First-principles data

formula, system, method, remark, Pt–O stretching force constant for the nearest O among the neighbors of Pt and of its initial site [eV/Å²], Pt–O bond-stretching force constant k (2nd closest O among the neighbours of Pt and of its original site) [eV/Å²], Pt–O stretching force constant for the 3rd to 4th nearest O among the neighbors of Pt and of its initial site [eV/Å²]
ZnO, "substitutional Pt on the Zn site (Pt_Zn), neutral, 2 unpaired electrons, Pt relaxed off the site", DFT-PBEsol, sensitive to a small gap between the defect's levels, 9.6, 8.9, 3.8